Computed values

Task: estimate the r2SCAN+rVV10 result for the reaction Zr-O-H* + LaCp3 → Zr-O-La(C5H5)2* + CpH (next cycle's ligand exchange; following O-H* + ZrCl4 → O-ZrCl3* + HCl and then O-ZrCl3* + H2O → O-ZrCl2(OH)* + HCl and then O-ZrCl2(OH)* + H2O → O-ZrCl(OH)2* + HCl and then O-ZrCl(OH)2* + H2O → O-Zr(OH)3* + HCl; the grafted Zr is bonded to one O and one OH of the surface) on α-cristobalite SiO2(101) with 4.9 single silanols per nm² (1.63 nm² cell).
Answer: ZPE(TS) − ZPE(adsorbed reactants) -0.13 eV, zero-point vibrational energy (ZPVE) correction to the transition state energy with respect to the isolated reactants -0.08 eV, ΔZPE_ads (pre-reaction state) 0.05 eV and ZPE(separated products) − ZPE(separated reactants) 0.02 eV

Task: estimate the r2SCAN+rVV10 result for the etch step Br2(g) → Br (on a further Ge and a further Ge) + Br (on a further H), with the surface's Ge-Ge and Ge-H parted, which frees HBr (the first reaction of Br2 near the Ge-Ge back bond of (*Ge)GeBr3; once the site has reacted with 2 HBr) on Ge(111) covered by 1 ML H (one per top Ge atom) (1.25 nm² supercell) (remark: the saddle may be that of another motion).
Answer: ZPVE correction to the activation barrier from the adsorbed state 0.01 eV and ΔZPE‡ (separated reactants → TS) 0.02 eV